Simulation summary

We ran r2SCAN with HSE06 band edges on Pd_Zr in hafnium zirconate (HfZrO4) (space group #2) (chemically ordered alloy, growth conditions giving the lowest formation energy, Δμ(Pd) = -0.08 eV, Δμ(Zr) = -9.04 eV with respect to elemental Pd and Zr) (remark: an unsure finite-size correction; not checked against measurements) and found that its defect formation energy ΔH_D,q (q = -4, E_F = E_V) is 16.10 eV.

When Ca on Mo's site in 3R-MoS2 (space group R3m) (in the growth that favours it most, with chemical potentials relative to the elements of -4.95 eV for Ca and -2.97 eV for Mo) is calculated with r2SCAN+rVV10 with HSE06 band edges (remark: an unsure finite-size correction; not checked against measurements), the defect formation energy ΔH_D,q (q = -3, E_F = E_V) is 7.43 eV and the defect formation energy ΔH_D,q (q = -4, E_F = E_V) is 9.24 eV.

We ran r2SCAN+rVV10 with HSE06 band edges on Er_Bi in BiSbTe3 (space group #10) (ordered alloy, Δμ_Er = 0 eV and Δμ_Bi = 0 eV relative to the elemental phases) (remark: an unsure finite-size correction; the guest's 4f shell is frozen; not checked against measurements) and found that its defect formation energy ΔH_D,q (q = 0, E_F = E_V) is -3.19 eV and its defect formation enthalpy with the Fermi energy at midgap is -3.19 eV.

We ran r2SCAN with HSE06 band edges on Mn on Al's site in InAlP2 (space group P-4m2) (in the growth that favours it most, with chemical potentials relative to the elements of -0.71 eV for Mn and -0.98 eV for Al) (remark: not checked against measurements) and found that its defect formation energy ΔH_D,q (q = 0, E_F = E_V) is 1.05 eV, its defect formation energy ΔH_D,q (q = -1, E_F = E_V) is 1.69 eV and its defect formation enthalpy with the Fermi energy at midgap is 0.55 eV.

When C_La in rhombohedral lanthanum aluminium oxide (under the most favourable growth conditions for the dopant, Δμ_C = 0 eV and Δμ_La = -6.12 eV relative to the elemental phases) is calculated with r2SCAN with HSE06 band edges (remark: not checked against measurements), the defect formation energy ΔH_D,q (q = +1, E_F = E_V) is 2.15 eV, the defect formation energy ΔH_D,q (q = 0, E_F = E_V) is 5.35 eV, the defect formation energy ΔH_D,q (q = -1, E_F = E_V) is 8.17 eV, the defect formation energy ΔH_D,q (q = -2, E_F = E_V) is 12.40 eV and the defect formation enthalpy with the Fermi energy at midgap is 4.81 eV.

We ran r2SCAN+rVV10 with HSE06 band edges on Er_Zn in zinc telluride (ZnTe) (Δμ_Er = 0 eV, Δμ_Zn = 0 eV, relative to the elemental phases) (remark: the guest's 4f shell is frozen; not checked against measurements) and found that its defect formation energy ΔH_D,q (q = +1, E_F = E_V) is -1.97 eV, its defect formation energy ΔH_D,q (q = -1, E_F = E_V) is 2.04 eV, its defect formation energy ΔH_D,q (q = -2, E_F = E_V) is 4.79 eV, its defect formation energy ΔH_D,q (q = -3, E_F = E_V) is 7.40 eV and its defect formation enthalpy with the Fermi energy at midgap is -0.81 eV.

We ran r2SCAN+rVV10 with HSE06 band edges on Ta_i in stibnite diantimony trisulfide (space group #62) (under the most favourable growth conditions for the dopant, Δμ_Ta = -2.56 eV relative to the elemental phase) (remark: a lower state may be missing; an unsure finite-size correction; not checked against measurements) and found that its defect formation energy ΔH_D,q (q = +5, E_F = E_V) is -2.55 eV and its defect formation enthalpy with the Fermi energy at midgap is 2.02 eV.

When O on S's site in Ge4SeS3 (space group P-1) (an ordered alloy, on the 2i site with 3 Ge neighbours at a mean 2.43 Å, in the growth that favours it most, with chemical potentials relative to the elements of -2.85 eV for O and -0.6 eV for S) is calculated with r2SCAN+rVV10 with HSE06 band edges (remark: not checked against measurements), the defect formation energy ΔH_D,q (q = 0, E_F = E_V) is 1.01 eV, the defect formation energy ΔH_D,q (q = -1, E_F = E_V) is 2.55 eV, the defect formation energy ΔH_D,q (q = -2, E_F = E_V) is 3.92 eV and the defect formation enthalpy with the Fermi energy at midgap is 1.01 eV.